Computed values

formula  symmetry  theory  mass density [g/cm3]  energy above the lowest-energy combination of other phases [meV atom⁻¹]  cohesive energy per atom [eV/atom]  total DOS at the Fermi energy [per eV per atom]
CdPdGd  #189  DFT (r2SCAN)  9.48  -11  3.75  0.60